* tetragonal CaPd$_{5}$Si in P4/mmm: DFT (r2SCAN) plasma energy ħω_p (r2SCAN) 4.08 eV, 300 K resistivity of 8-nm-wide square nanowires calculated with the r²SCAN functional 21.8 micro-ohm cm, phonon contribution to the resistivity at 77 K (Ziman formula, r2SCAN meta-GGA) 1.27 micro-ohm cm, Drude relaxation time at room temperature (r2SCAN) 37.9 fs, temperature coefficient of resistivity (TCR) due to electron-phonon scattering at room temperature 0.366 % per K, ratio of the largest to the smallest principal resistivity calculated with r2SCAN 1.00
* monoclinic Ca$_{4}$Cu in C2/m: DFT (r2SCAN) plasma energy ħω_p (r2SCAN) 3.13 eV, 300 K resistivity of 8-nm-wide square nanowires calculated with the r²SCAN functional 44.1 micro-ohm cm, phonon contribution to the resistivity at 77 K (Ziman formula, r2SCAN meta-GGA) 4.51 micro-ohm cm, Drude relaxation time at room temperature (r2SCAN) 22.7 fs, r2SCAN relative temperature coefficient of the electron-phonon resistivity, d(ln ρ)/dT, at room temperature 0.345 % per K, ratio of the largest to the smallest principal resistivity calculated with r2SCAN 1.25
* orthorhombic LuAlSi in Cmcm: the bands' velocities (r²SCAN, with PBEsol's spin-orbit correction) plasma energy ħω_p (r2SCAN) 4.49 eV
* orthorhombic Ho$_{3}$Cu$_{4}$Ge$_{4}$ in Immm: DFT (r2SCAN) plasma energy ħω_p (r2SCAN) 3.26 eV, electron momentum relaxation time at room temperature (Drude model) 22.3 fs, temperature coefficient of resistivity (TCR) due to electron-phonon scattering at room temperature 0.356 % per K, maximum-to-minimum directional resistivity ratio 2.43, minimum eigenvalue of the electron-phonon resistivity tensor ρ$_{e}$-ph at room temperature 13.78 micro-ohm cm
* monoclinic Ni$_{3}$PdSi$_{4}$ in P2$_{1}$/m: DFT (r2SCAN) plasma energy ħω_p (r2SCAN) 5.05 eV, 300 K resistivity of 8-nm-wide square nanowires calculated with the r²SCAN functional 19.3 micro-ohm cm, electron-phonon resistivity at 77 K in the Ziman approximation 1.86 micro-ohm cm, Drude relaxation time at room temperature (r2SCAN) 13.6 fs, r2SCAN relative temperature coefficient of the electron-phonon resistivity, d(ln ρ)/dT, at room temperature 0.380 % per K, ratio of the largest to the smallest principal resistivity calculated with r2SCAN 1.33
* orthorhombic Ho$_{4}$Sb$_{3}$Te in Pmmm: DFT (r2SCAN) plasma energy ħω_p (r2SCAN) 3.61 eV, 300 K resistivity of 8-nm-wide square nanowires calculated with the r²SCAN functional 38.1 micro-ohm cm, phonon contribution to the resistivity at 77 K (Ziman formula, r2SCAN meta-GGA) 3.89 micro-ohm cm, Drude relaxation time at room temperature (r2SCAN) 18.5 fs, r2SCAN relative temperature coefficient of the electron-phonon resistivity, d(ln ρ)/dT, at room temperature 0.348 % per K, ratio of the largest to the smallest principal resistivity calculated with r2SCAN 1.04
* Sc8ZrN6 in R-3: DFT (r2SCAN) plasma energy ħω_p (r2SCAN) 3.22 eV, 300 K resistivity of 8-nm-wide square nanowires calculated with the r²SCAN functional 31.7 micro-ohm cm, phonon contribution to the resistivity at 77 K (Ziman formula, r2SCAN meta-GGA) 1.19 micro-ohm cm, Drude relaxation time at room temperature (r2SCAN) 19.5 fs, r2SCAN relative temperature coefficient of the electron-phonon resistivity, d(ln ρ)/dT, at room temperature 0.473 % per K, maximum-to-minimum directional resistivity ratio 5.85